Simulation summary

According to r²SCAN+rVV10, Ti_n (n = 4) on bare rutile-phase TiO2(110) (remark: depends on the slab's thickness; this method missed its lab check; reactions weren't searched for, so a lower one may exist) has a relative energy of the surface-bond-cleaving geometry versus the lowest-lying intact geometry of -1.17 eV.
At the DFT-r2SCAN level, an O atom (bonded to 1 In and 2 Ga at 1.86 to 2.11 Å) in amorphous In-Ga-Zn oxide (In:Ga:Zn = 2:3:1) (defect-free, quenched sample 7) (remark: such values missed their lab check; a learned potential made the glass) shows a ¹⁷O quadrupole coupling constant (C_Q) of 4.01 MHz and an asymmetry ηQ of the quadrupole coupling tensor of 0.81.